clean Si(111)-2×2 with adatoms, gain peak (mostly the symmetric Si-H stretch of SiH3 bonded to Si) in the infrared difference spectrum (after less before, reacting groups only, field normal to the surface, 20 cm-1 line width) of the step SiH4(g) → SiH3* + H* (at an adatom and the nearest rest atom (bare Si and bare Si)), 1.5 nm² per periodic cell; r2SCAN+rVV10 (remark: not checked against measurements; this method's intensities are noisy on Si and Ge, and weak ones by twofold or more; the product may have lower forms); integrated absorption intensity A gained per cell, as for one IR line of equal height 23 km/mol
hydroxylated α-cristobalite SiO2(101) (single silanols, 4.9 OH/nm²), gain peak (mostly the antisymmetric deformation of CH3 bonded to Ga) in the infrared difference spectrum (after less before, reacting groups only, field normal to the surface, 20 cm-1 line width) of the step O-H* + GaMe3 → O-GaMe2* + CH4, 1.6 nm² per periodic cell; r2SCAN+rVV10 (remark: not checked against measurements; the product may have lower forms); integrated absorption intensity A gained per cell, as for one IR line of equal height 3.4 km/mol